First-principles data

formula, symmetry, case, method, remark, result
H interstitial near the amorphous Al2O3/amorphous InGaZn4O7 interface, -, "depth of 4.5 Å in amorphous Al2O3 from interface 1, 1 O neighbor(s) in charge state +1, 2 Al neighbor(s) in charge state -1", HSE06, one site in one model, "net magnetic moment (spin only) in charge state +1 0.00 μB; H–O bond length, the shortest bond of the H atom, in charge state +1 0.976 angstrom; IAO charge of the H atom, charge state +1 0.40 e"
clean Mo(110) surface, -, "surface Mo atom (bonded to H and 10 Mo, and to B of the adsorbate; 0.1 Å above the adsorbate-free surface's top heavy atom; one of 3 alike) beside the adsorbed product of the step BH3 → BH2* + H*, adsorbed at a surface density of 0.89 × 10¹⁴ per cm²", r2SCAN on r2SCAN+rVV10 geometries, the product may have lower forms, ground-state QTAIM charge of Mo 0.18 e; Bader charge of Mo with the core hole (hole charge included) -0.29 e
baddeleyite-type HfO2, -, "technetium substitutional on hafnium, M_tot = 0 μ_B at q = +3, M_tot = 1 μ_B at q = +2", r²SCAN, such values missed their lab check, luminescence band width at 0 K for capture of an electron by the defect with charge +3 0.48 eV
"a-InGaZnO4 (low density, 5.24 g/cc)", -, "O atom (bonded to 2 In and 2 Zn; 3.98 Å from the defect) at an O vacancy holding one H (charge -1; as H on metal; the missing O was bonded to 1 In, 2 Ga and 1 Zn; nearest metals Zn at 1.6 Å, In at 2.0 Å, Ga at 2.3 Å, In at 3.2 Å and Ga at 3.4 Å)", LAK on r2SCAN geometries, "such values missed their lab check; a learned potential made the glass; it may ionize in a larger cell; metals trap two of the electrons, and in HSE06 such forms are almost never as stable as charge +1", nuclear quadrupole coupling constant C_Q of ¹⁷O 3.05 MHz
gaseous LaHCl2, -, name: dichlorohydridolanthanum, binary-encounter-Bethe (BEB) theory on Hartree-Fock orbitals with an ωB97M-V threshold, not checked against measurements; Hartree-Fock's electronic state may differ from DFT's, ionization rate constant K_iz for Maxwellian electrons at T_e = 2 eV 4e-16 m³/s; ionization rate constant K_iz for Maxwellian electrons at T_e = 3 eV 3.2e-15 m³/s; ionization rate constant K_iz for Maxwellian electrons at T_e = 5 eV 2e-14 m³/s; ionization rate constant K_iz for Maxwellian electrons at T_e = 10 eV 9.6e-14 m³/s
the gas-phase dissociative electron attachment e⁻ + ZrCp(NMe2)2 → Zr(NMe2)2⁻ + Cp, -, -, r2SCAN-D4//ωB97X-D3(BJ), not checked against measurements, 0 K thermochemical threshold energy 3.95 eV
Ni3Si, Pm-3m, "superlattice extrinsic stacking fault (SESF) on (111), two neighbouring planes each slipped by 1/3[-1-12]", RPBE on r2SCAN geometries, the same calculation in r2SCAN missed its lab check, planar fault energy 398 mJ/m²
a-InGaZnO (In:Ga:Zn = 2:1:2), -, "O atom (bonded to 2 In and 2 Zn; to 1 In and 2 Zn without the defect; 3.60 Å from the defect) at interstitial H (charge -1; as H on metal; nearest metals Zn at 1.6 Å, Zn at 1.7 Å, Ga at 2.8 Å, Zn at 3.3 Å and Ga at 3.3 Å)", HSE06 on r2SCAN geometries, "such values missed their lab check; a learned potential made the glass; usually not the lowest form at this charge; the sign means little, as η is near 1", nuclear quadrupole coupling constant C_Q of ¹⁷O 3.44 MHz
gas-phase conversion of HfCl4 to Hf(SiH3)Cl3 via silylation by SiH4 with release of HCl, -, -, r2SCAN-D4//ωB97X-D3(BJ), not checked against measurements, ΔH_rxn at 298 K 203.3 kJ mol⁻¹
amorphous Si3N4 with 4.3 NH2 and 4.3 NH per nm², -, "reaction N-H* + Ru(tmm)(CO)3 → N-Ru(CO)3(tmm·H)* (Ru(tmm)(CO)3 = tricarbonyl(trimethylenemethane)ruthenium) at a full inhibitor layer of CF3COOH (bound by CF3COOH + NH2* → C2O2F3* + NH3; 3.4 per nm²), less one molecule per cell,, 1.16 nm² cell, gas at 10 Pa", transition-state theory on rev-vdW-DF2//r2SCAN+rVV10, "not checked against measurements; from a constrained structure, not a true saddle; its edge-sharing tetrahedra may be unusually reactive; one patch of a glass that a learned potential made; the product can fall back, so it assumes a further step that takes 1 s; the slab has a lower form; the true top may be higher; with estimated vibrations", "base-10 logarithm of the per-site net rate in s⁻¹ at 150 °C, assuming no competing reactions -16.1; base-10 logarithm of the per-site net rate in s⁻¹ at 250 °C, assuming no competing reactions -15.6; base-10 logarithm of the per-site net rate in s⁻¹ at 350 °C, assuming no competing reactions -15.3"
the sublimation Al2(C6H9F3NO)2(Me)4(s) → Al2(C6H9F3NO)2(Me)4(g) (C6H9F3NO has SMILES CC(C)(C)N=C([O-])C(F)(F)F), -, "molecular crystal, space group P21/c, 2 formula units per primitive cell, an ordered model of a disordered crystal", PBE0-D4//rev-vdW-DF2, the same calculation in rev-vdW-DF2 missed its lab check on differences between like compounds, "vibrationless sublimation energy Δ_subE at 0 K 101.6 kJ mol⁻¹; latent heat of sublimation at 298 K, estimated by subtracting 2RT from the static energy 96.6 kJ mol⁻¹; D4 dispersion contribution to the static sublimation energy 121.7 kJ mol⁻¹"
*AlCl2 → *AlCl + *Cl over Ni(111), -, -, RPBE//rev-vdW-DF2, -, activation energy from the adsorbed reactant 0.17 eV